Ag2BeS4Sn (I-42m, tetragonal) by r²SCAN => c33 101.4 GPa, c44 26.00 GPa, ν (Hill average) 0.351, polycrystalline P-wave velocity 4.556 km s⁻¹, isotropic aggregate VS 2.183 km s⁻¹, Debye temperature from elastic constants 264.4 K
S6SnTaTi (R3, rhombohedral) by rVV10 => c33 39.31 GPa, c44 10.56 GPa, ν (Hill average) 0.245
AuBa6Mg (I4/mmm, tetragonal) by GGA-PBEsol => c33 21.47 GPa, c44 9.29 GPa, ν (Hill average) 0.237, polycrystalline P-wave velocity 2.304 km s⁻¹, isotropic aggregate VS 1.353 km s⁻¹, Debye temperature from elastic constants 124.9 K
LiTaO2 (P63/mmc) by LDA => c33 270.8 GPa, c44 70.60 GPa, ν (Hill average) 0.228, polycrystalline P-wave velocity 5.898 km s⁻¹, isotropic aggregate VS 3.501 km s⁻¹, Debye temperature from elastic constants 551.4 K